First-principles data

the reaction Ru(CH2CHCHCH2)(PhEt)* → Ru(cyclo[C(CH2CH2)CHCHCHCHCH])(CH2CHCHCH2)* + H* on Ru(10-15) precovered with 5.9 NH per nm², 1.69 nm² cell, PhEt: ethylbenzene by harmonic transition-state theory on rev-vdW-DF2 (remark: this method missed its lab check on clean surfaces' barriers; the barrier may be far too high, as the path may not begin at the reactant's lowest pose; the layer rearranges into a higher form than its reference, and a lower one may exist; the search may have missed a lower arrangement of the layer; may be too fast, as any rise to the separated fragments isn't counted) => log10 of the reactive sticking probability at 300 °C, assuming no blocking by the layer 0.0